HSE06 predicts that K2CdPbO4 (space group P2/m) has a computed gap between filled and empty levels of 2.143 eV.

PBEsol gives a neutral H vacancy (5-fold site) in CsKPdH2 (space group I4mm) (25-atom cell, from the pure elements) a formation energy of 1.49 eV.

PBEsol gives the (100) face of V5Al2 (space group C2/m) (13.7 Å thin film) a density of states within about 0.2 eV of the Fermi level of 1.040 states/eV per atom.

r2SCAN predicts that the (010) face of Mg2Rh (space group Cmcm) (13.6 Å thin film) has a surface energy of 1.28 J/m².